Computed values

formula, symmetry, system, method, remark, result
Ga-Zn-O in the amorphous phase (Ga:Zn at. ratio 1:1), -, "Ga atom (bonded to 4 O; 3.70 Å from the defect) at an O vacancy (charge +2; the missing O was bonded to 1 Ga and 3 Zn; nearest metals Ga at 2.2 Å, Zn at 2.7 Å, Zn at 2.8 Å, Zn at 2.8 Å and Zn at 3.1 Å)", r²SCAN, "not checked against measurements; a learned potential made the glass; includes a lasting rearrangement of the glass; without the cell's charged background, about 0.2 eV higher per unit of positive charge; with the core hole its sign may differ", initial-state Ga 1s binding-energy shift (relative to its element's mean in the defect-free film) 0.09 eV; initial-state Ga 1s binding-energy shift (relative to the same atom without the defect) -0.33 eV
AlMo3, Pm-3n, "substrate-free layer, 1.42 nm thick, parallel to the (100) plane, 11 atomic layers thick, two Al/Mo-terminated surfaces, T = 300 K, current parallel to the more resistive in-plane <100> axis", PBEsol on rescaled r²SCAN geometries, not checked against measurements, ballistic conductance per width 9.51 G₀/nm; ballistic conductance per cross-sectional area 0.521 ×10¹⁵ S/m²; ratio to the bulk's ballistic conductance per area 0.936; ratio to the bulk's conductivity (at the same constant relaxation time) 0.697